Within r2SCAN shifted to the HSE06 gap + SOC, PbCd3(CO3)4 (R32) is found to have an index of refraction at 589 nm for light polarized perpendicular to the c-axis of 1.89 and a refractive index n in the crystallographic c direction at λ = 589 nm of 1.69. Within r2SCAN+rVV10 shifted to the HSE06 gap, Tl4CeSe4 (C2/m) is found to have a RI at 589 nm (close to the ab-plane normal) of 3.60, a real part of the refractive index for E ∥ b at 589 nm of 3.69 and a refractive index n at 4° from [100] (λ = 589 nm) of 3.87. Within r2SCAN+rVV10 shifted to the HSE06 gap, Sr2ScO3Br (P4/nmm) is found to have an index of refraction at 589 nm for light polarized perpendicular to the c-axis of 1.92 and a refractive index n in the crystallographic c direction at λ = 589 nm of 1.94. Within r2SCAN shifted to the HSE06 gap, GaSnF5 (Immm) is found to have a refractive index na at 589 nm of 1.66, a real part of the refractive index for E ∥ b at 589 nm of 1.65 and a refractive index n in the crystallographic c direction at λ = 589 nm of 1.66. KZn4AsP2 (R-3m) was studied in r2SCAN shifted to the HSE06 gap, where its index of refraction at 589 nm for light polarized perpendicular to the c-axis equals 3.98 and its refractive index n in the crystallographic c direction at λ = 589 nm equals 3.47. Ac2O2(CO3) (Cmcm) was studied in r2SCAN shifted to the HSE06 gap, where its refractive index na at 589 nm equals 1.80, its real part of the refractive index for E ∥ b at 589 nm equals 1.88 and its refractive index n in the crystallographic c direction at λ = 589 nm equals 1.86. Tl2PbHfSe4 (C2/c) was studied in r2SCAN+rVV10 shifted to the HSE06 gap, where its RI at 589 nm (close to the ab-plane normal) equals 3.66, its real part of the refractive index for E ∥ b at 589 nm equals 3.79 and its refractive index n at 9° from [100] (λ = 589 nm) equals 3.84. Within r2SCAN+U shifted to the HSE06 gap, Ti3O5 (P1) is found to have a n at 589 nm along the indicatrix axis 6° from the crystallographic c axis of 1.65, a refractive index at 589 nm nearly normal to the ac plane of 2.13 and a refractive index n at 9° from [100] (λ = 589 nm) of 2.15. KNa2AcBr6 (R3) was studied in r2SCAN+rVV10 shifted to the HSE06 gap, where its index of refraction at 589 nm for light polarized perpendicular to the c-axis equals 1.75 and its refractive index n in the crystallographic c direction at λ = 589 nm equals 1.74. Cs3Ag2UBr9 (P-3m1) was studied in r2SCAN+U shifted to the HSE06 gap, where its index of refraction at 589 nm for light polarized perpendicular to the c-axis equals 1.41 and its refractive index n in the crystallographic c direction at λ = 589 nm equals 1.29. As measured, SiO2 (P42/mnm) has a refractive index of 1.799 (stishovite, at 589 nm, in the basal plane) and a refractive index of 1.83 (stishovite, at 589 nm, along c). Within r2SCAN shifted to the HSE06 gap, stishovite (SiO2) (P4_2/mnm) is found to have an index of refraction at 589 nm for light polarized perpendicular to the c-axis of 1.75 and a refractive index n in the crystallographic c direction at λ = 589 nm of 1.80. NdCrOS2 (C2/m) was studied in r2SCAN shifted to the HSE06 gap, where its refractive index n at 22° from [100] (λ = 589 nm) equals 3.03, its n at 589 nm along the indicatrix axis 22° from the crystallographic c axis equals 3.33 and its real part of the refractive index for E ∥ b at 589 nm equals 3.67. TlScI4 (C2/m) was studied in r2SCAN+rVV10 shifted to the HSE06 gap, where its refractive index n for 589 nm light polarised nearly normal to the b–c plane equals 2.33, its real part of the refractive index for E ∥ b at 589 nm equals 2.42 and its n at 589 nm along the indicatrix axis 3° from the crystallographic c axis equals 2.65. Within r2SCAN+U+rVV10 shifted to the HSE06 gap, NH4FePO4·H2O (Pc) is found to have a real part of the refractive index for E ∥ b at 589 nm of 1.63, a refractive index n at 50° from [100] (λ = 589 nm) of 1.65 and a n at 589 nm along the indicatrix axis 12° from the crystallographic c axis of 1.67. Ra2La2Cu2Ti2O11 (P4/mmm) was studied in r2SCAN shifted to the HSE06 gap, where its index of refraction at 589 nm for light polarized perpendicular to the c-axis equals 2.52 and its refractive index n in the crystallographic c direction at λ = 589 nm equals 2.17. Ba2Zn2P2O (C2/m) was studied in r2SCAN shifted to the HSE06 gap, where its refractive index n for 589 nm light polarised nearly normal to the b–c plane equals 2.88, its n at 589 nm along the indicatrix axis 5° from the crystallographic c axis equals 3.19 and its real part of the refractive index for E ∥ b at 589 nm equals 3.26. V6O5F19 (P1) was studied in r2SCAN+U+rVV10 shifted to the HSE06 gap, where its refractive index n at 42° from [100] (λ = 589 nm) equals 1.75, its n at 589 nm along the indicatrix axis 9° from the crystallographic c axis equals 1.87 and its refractive index at 589 nm in a direction 40° from the b axis equals 1.95. Within r2SCAN+U shifted to the HSE06 gap, AlTi2O5 (Cmcm) is found to have a refractive index na at 589 nm of 2.10, a real part of the refractive index for E ∥ b at 589 nm of 2.10 and a refractive index n in the crystallographic c direction at λ = 589 nm of 0.17. BaZnTiSe4 (P4/nbm) was studied in r2SCAN+rVV10 shifted to the HSE06 gap, where its index of refraction at 589 nm for light polarized perpendicular to the c-axis equals 2.53 and its refractive index n in the crystallographic c direction at λ = 589 nm equals 2.65. KRuF6 (R-3m) was studied in r2SCAN shifted to the HSE06 gap, where its index of refraction at 589 nm for light polarized perpendicular to the c-axis equals 1.67 and its refractive index n in the crystallographic c direction at λ = 589 nm equals 1.69. Within r2SCAN shifted to the HSE06 gap, CsRb2Tl3F6 (C2/m) is found to have a n at 589 nm along the indicatrix axis 32° from the crystallographic c axis of 1.75, a refractive index n at 45° from [100] (λ = 589 nm) of 1.78 and a real part of the refractive index for E ∥ b at 589 nm of 1.78. Within r2SCAN+rVV10 shifted to the HSE06 gap, C6H7BrO4 (P21) is found to have a real part of the refractive index for E ∥ b at 589 nm of 1.65, a refractive index n at 37° from [100] (λ = 589 nm) of 1.68 and a n at 589 nm along the indicatrix axis 25° from the crystallographic c axis of 1.72. Within r2SCAN+rVV10 shifted to the HSE06 gap, CsRbCuAs (P2_1/m) is found to have a refractive index n at 26° from [100] (λ = 589 nm) of 2.57, a n at 589 nm along the indicatrix axis 46° from the crystallographic c axis of 2.90 and a real part of the refractive index for E ∥ b at 589 nm of 3.26. Within r2SCAN+U+rVV10 shifted to the HSE06 gap, MgVCl4 (P2/m) is found to have a refractive index n in the crystallographic c direction at λ = 589 nm of 1.77, a refractive index na at 589 nm of 1.81 and a real part of the refractive index for E ∥ b at 589 nm of 1.82. In2SiSeS2 (C2/m) was studied in r2SCAN+rVV10 shifted to the HSE06 gap, where its refractive index n at 13° from [100] (λ = 589 nm) equals 3.53, its real part of the refractive index for E ∥ b at 589 nm equals 3.57 and its n at 589 nm along the indicatrix axis 45° from the crystallographic c axis equals 3.87. Within r2SCAN+rVV10 shifted to the HSE06 gap, Cs2PuO2Br4 (P2_1/c) is found to have a refractive index n at 12° from [100] (λ = 589 nm) of 1.91, a real part of the refractive index for E ∥ b at 589 nm of 2.03 and a n at 589 nm along the indicatrix axis 26° from the crystallographic c axis of 2.08. Within r2SCAN+U shifted to the HSE06 gap, NaUI6 (C2) is found to have a refractive index n at 41° from [100] (λ = 589 nm) of 2.01, a real part of the refractive index for E ∥ b at 589 nm of 2.20 and a n at 589 nm along the indicatrix axis 21° from the crystallographic c axis of 2.42. NiRhTeO6 (P4_2nm) was studied in r2SCAN+U shifted to the HSE06 gap, where its index of refraction at 589 nm for light polarized perpendicular to the c-axis equals 2.03 and its refractive index n in the crystallographic c direction at λ = 589 nm equals 1.61. C33H20 (I-4) was studied in r2SCAN+rVV10 shifted to the HSE06 gap, where its index of refraction at 589 nm for light polarized perpendicular to the c-axis equals 1.94 and its refractive index n in the crystallographic c direction at λ = 589 nm equals 1.89. Within r2SCAN+U shifted to the HSE06 gap, CuFe2(P2O7)2 (P2_1/c) is found to have a refractive index n at 3° from [100] (λ = 589 nm) of 1.72, a real part of the refractive index for E ∥ b at 589 nm of 1.73 and a RI at 589 nm (close to the ab-plane normal) of 1.75. Within r2SCAN+rVV10 shifted to the HSE06 gap, YVSeS3 (P-1) is found to have a n at 589 nm along the indicatrix axis 40° from the crystallographic c axis of 2.84, a refractive index at 589 nm in a direction 32° from the b axis of 3.07 and a refractive index n at 19° from [100] (λ = 589 nm) of 3.51. Li3GaP2 (Ibam) was studied in r2SCAN shifted to the HSE06 gap, where its refractive index na at 589 nm equals 3.03, its real part of the refractive index for E ∥ b at 589 nm equals 3.04 and its refractive index n in the crystallographic c direction at λ = 589 nm equals 3.43.